Computed values

Task: estimate the DD-PBE0 result for substitutional Cl at the O site in amorphous InGaZnO₄ quenched at 3 K/ps (site-averaged) (remark: a learned potential made the glass; not checked against measurements; some of its traps are shallow in r2SCAN, and may ionise in a larger cell).
Answer: (+1/-1) level's depth below the conduction band minimum -0.41 eV

Q: What does HSE06 (relaxed in HSE06) give for interstitial O in amorphous In-Ga-Zn oxide (In:Ga:Zn = 1:3:6) (at a site where it rests at charge 0 as a peroxide ion, with O bonded to Ga at 1.95 Å, Zn at 2.00 Å, Zn at 2.23 Å, and O bonded to In at 2.31 Å, In at 2.36 Å) (remark: a learned potential made the glass; not checked against measurements, and a related check on crystals missed; one site in one model; includes a lasting rearrangement of the glass)?
A: The (-1/-2) level's depth below the conduction band minimum is 1.60 eV, the (0/-2) level relative to the valence band maximum is 1.40 eV and the (-1/-2) level relative to the valence band maximum is 1.01 eV.

Q: What does HSE06 (relaxed in HSE06) give for O-vacancy defect in a-In-Ga-Zn-O of metal composition In:Ga:Zn = 4:2:3 (atomic) (N = 168 atoms, sample 1) (remark: a learned potential made the glass; not checked against measurements; the RPA puts such levels lower in energy; corrected for the glass's own relaxation)?
A: The CTL (+2/0) depth from the CBM, most stable site at each charge is -0.37 eV.

Task: estimate the HSE06 (relaxed in HSE06) result for N_O in amorphous In-Ga-Zn-O (In:Ga:Zn = 1:4:1) (O site with initial bond lengths O–Zn = 1.96 and 1.98 Å, O–Ga = 2.02 Å, O–In = 2.17 Å) (remark: a learned potential made the glass; not checked against measurements, and a related check on crystals missed; the RPA puts such levels lower in energy; one site in one model; includes a lasting rearrangement of the glass).
Answer: (+1/-1) level's depth below the conduction band minimum 1.00 eV

Task: estimate the r²SCAN result for nitrogen substituting for oxygen in amorphous gallium zinc oxide with Ga:Zn = 5:1 (at the oxygen site whose three bonds to gallium measured 1.81, 1.87 and 1.96 Å before defect formation) (remark: a learned potential made the glass; not checked against measurements, and a related check on crystals missed; a single hole may be bound too weakly; one site in one model).
Answer: (+1/0) level's depth below the conduction band minimum 1.49 eV, (0/-1) level's depth below the conduction band minimum 1.36 eV, (+1/0) level relative to the valence band maximum 0.67 eV and (0/-1) level relative to the valence band maximum 0.81 eV

Task: estimate the HSE06 result for interstitial O in amorphous Ga-Zn oxide (Ga:Zn = 2:1) (at a site where it rests at charge 0 as a peroxide ion, with O bonded to Ga at 1.94 Å, Ga at 1.96 Å, and O bonded to Ga at 1.89 Å, Zn at 2.33 Å) (remark: a learned potential made the glass; not checked against measurements, and a related check on crystals missed; the RPA puts such levels lower in energy; one site in one model).
Answer: (0/-2) level's depth below the conduction band minimum 1.70 eV

Q: What does r²SCAN give for interstitial O in a non-crystalline In-Ga-Zn mixed oxide (In:Ga:Zn = 5:1:3 by moles of metal) (site hosting a peroxide anion at net defect charge 0, cation–O distances 2.03 Å (Zn), 2.18 and 2.65 Å (both In) for one atom, 2.10 and 2.16 Å (both In) for the other) (remark: a learned potential made the glass; not checked against measurements, and a related check on crystals missed; the RPA puts such levels lower in energy; one site in one model)?
A: The (0/-2) level's depth below the conduction band minimum is 0.51 eV.

Task: estimate the HSE06 (relaxed in HSE06) result for a-In-Ga-O (In:Ga = 1:1) containing an H_i defect (N = 180 atoms, sample 5) (remark: a learned potential made the glass; not checked against measurements; the RPA puts such levels lower in energy).
Answer: E_CBM − ε(+1/-1) for the lowest-energy site at each q (hydride only at q = -1) -0.96 eV and CTL (+1/-1) depth from the CBM, most stable site at each charge -0.63 eV